Simulation summary

PbCsCl2Br (P4/mbm, #127), (100) surface plane, thickness t = 7.7 Å
functional: N12-SX
ionization potential: 6.43 eV

VBaF6 (R-3m, #166), (11-20) surface plane, thickness t = 11.1 Å
functional: r2SCAN
EA: 5.88 eV

VAgBaTe3 (P2_1/m, #11), (010) surface plane, thickness t = 8.5 Å
functional: MS1
net magnetic moment μ: 0.33 Bohr magnetons per atom

Pb2K2Ge2O7 (P-3, #147)
functional: r2SCAN
VRH shear modulus G: 24.90 GPa
E_VRH: 63.15 GPa
elastic constant C11: 102.2 GPa
elastic constant C12: 40.63 GPa
elastic constant C13: 19.86 GPa
elastic constant C33: 62.75 GPa

Cd2KF5 (Immm, #71), (100) surface plane, thickness t = 5.2 Å
functional: PBEsol
specific surface energy: 0.55 J/m2

Ti2NaCl6 (P-31m, #162)
functional: PBEsol
remark: doubtful: it relaxed to a cell whose proportions differ from the given one's by over 8%
largest atomic spin magnetic moment: 1.174 μB

BiSc4S2 (P2_1/m, #11), As incorporated on the Bi sublattice (AsBi), 1 out of 4
functional: HSE06
DOS near EF (about ±0.4 eV): 0.401 states/eV per atom

MnRh6Al5 (Cmmm), (010) surface, 6.3 Å film
functional: PBEsol+DMFT
long-time d-shell moment in the paramagnet (maximum over sites): 3.862 μB
maximum equal-time d-shell moment: 3.987 μB

Pt2Te (C2/m, #12), Pb incorporated on the Pt sublattice (PbPt) (8-fold site), 1 out of 24
functional: PBEsol
remark: doubtful
substitution energy: 0.83 eV

MoN (P63/mmc), neutral Mo vacancy (site 2 of 2), 32-atom cell
functional: MS2
DOS near EF (about ±0.4 eV): 0.382 states/eV per atom

Y2PTe (P6_3/mmc, #194), (11-20) surface plane, thickness t = 6.1 Å
functional: PBEsol
calculated band-gap energy: 0.00 eV

MnYSi (Pnma, #62)
functional: r2SCAN
DOS near EF (about ±0.4 eV): 0.630 states/eV per atom
largest atomic spin magnetic moment: 3.775 μB

Al2GaAg3 (Pmmn, #59), (010) surface plane, thickness t = 8.7 Å
functional: PBEsol
calculated band-gap energy: 0.00 eV

Mn5Al8 (R3m)
functional: PBEsol
DOS near EF (about ±0.4 eV): 0.689 states/eV per atom
near-EF spin polarization: -9.85 %
largest atomic spin magnetic moment: 0.862 μB

Pt3Sn2SeS9 (Cm), sheet, 1 layer
functional: r²SCAN+D3(BJ)
mean nearest-neighbour distance: 2.421 Å
thickness between the outermost atoms: 3.105 Å
lattice constant a: 3.596 Å
b: 30.98 Å

W3V (Fm-3m, #225), neutral antisite W on the vanadium sublattice (W(V)), 32-atom host supercell, W-rich regime
functional: r2SCAN
defect formation energy: -0.12 eV

CoFe7 (I4/mmm, #139), (100) surface plane, thickness t = 7.9 Å
functional: PBEsol
DOS near EF (about ±0.2 eV): 1.010 states/eV per atom
near-EF spin polarization: -1.39 %
largest atomic spin magnetic moment: 2.674 μB

NiLaSiN (P4/nmm, #129), (100) surface plane, thickness t = 9.5 Å
functional: optB86b-vdW
DOS near EF (about ±0.2 eV): 0.533 states/eV per atom

Hf4TiVN4 (Cm)
functional: BEEF-vdW
formation energy: -1.36 eV/atom

NpOI (P4/nmm, #129), Te incorporated on the I sublattice (TeI), 1 out of 8
functional: TM
remark: doubtful: it includes the strain energy of another functional's geometry
substitution energy: -0.09 eV

Nb4MgO10 (P1, #1), Zr incorporated on the Nb sublattice (ZrNb) (site 4 of 4), 1 out of 8
functional: TPSS
remark: doubtful: it includes the strain energy of another functional's geometry
substitution energy: -2.23 eV

Ti3C2Si (P6_3/mmc, #194), Pb incorporated on the Si sublattice (PbSi), 1 out of 8
functional: BEEF-vdW
substitution energy: 1.45 eV

CsNaPo (P4/nmm), (100) surface, 5.4 Å film
functional: HSE06
specific surface energy: 0.20 J/m2

Ga3In4As2Sb5 (P1, #1), neutral antisite Ga on the As sublattice (GaAs) (next to 1 Ga and 5 In), 28-site supercell
functional: LDA
DOS near EF (about ±0.4 eV): 0.506 states/eV per atom

Mo2NbTi (P4/mmm, #123), Fe incorporated on the Mo sublattice (FeMo), 1 out of 16
functional: r2SCAN
lattice constant a: 4.492 Å
cell parameter along the c axis: 3.175 Å
mean dopant–neighbour distance over the 8 closest atoms: 2.704 Å
change in average atomic volume: -1.016 %

copper molybdate-III (P-1, #2), Co incorporated on the Mo sublattice (CoMo), 1 out of 4
functional: r²SCAN+rVV10
remark: not the ground state; doubtful: it includes the strain energy of another functional's geometry
substitution energy: 6.69 eV

Al3Ga4InN8 (Cm, #8), neutral Al vacancy (VAl) (site 2 of 3), 32-site supercell
functional: HSE06
calculated largest gap near EF: 0.912 eV
calculated HOMO-LUMO gap: 0.912 eV
M_tot per cell: 3 μB
largest atomic spin magnetic moment: 0.676 μB

Y2Pt8P (Cm), neutral N interstitial, 33-atom cell
functional: r2SCAN
max. displacement of host atoms: 0.264 Å

ZrSc6S8 (Fm-3m, #225), Se incorporated on the S sublattice (SeS) (6-fold site), 1 out of 32
functional: LDA
remark: doubtful: it includes the strain energy of another functional's geometry
substitution energy: 1.03 eV

Pd8W (I4/mmm, #139), (110) surface plane, thickness t = 11.6 Å
functional: PBEsol
E_vac − EF: 4.92 eV

nickel orthosilicate spinel, Se incorporated on the Ni sublattice (SeNi), 1 out of 8
functional: PBEsol+DMFT
long-time d-shell moment in the paramagnet (maximum over sites): 1.894 μB
maximum equal-time d-shell moment: 1.924 μB

Cs2MnF5 (P4/mmm)
functional: PBEsol+DMFT
remark: not the ground state
long-time d-shell moment in the paramagnet (maximum over sites): 3.918 μB
maximum equal-time d-shell moment: 3.968 μB